Simulation summary

monoclinic Ag₂CrO₅ (C2/c, No. 15) / r2SCAN shifted to the HSE06 gap / refractive index at 589 nm nearly normal to the bc plane: 2.64 / refractive index for 589 nm light polarised parallel to the b-axis: 2.68 / refractive index (589 nm, 6° from c): 2.80